Simulation summary

With r²SCAN+U, we obtain for FMn6O11 (Cm) a shortest Mn–O distance of 1.81 angstrom and a shortest Mn–F distance of 1.94 angstrom.